First-principles data

crystal  space group  theory  density ρ [g/cm^3]  crystal binding energy relative to isolated atoms [eV/atom]  DOS at E<sub>F</sub> [per eV per atom]
Br2 Ca4 Cl1 In1  No. 139  r2SCAN+rVV10  3.41  3.40  0.122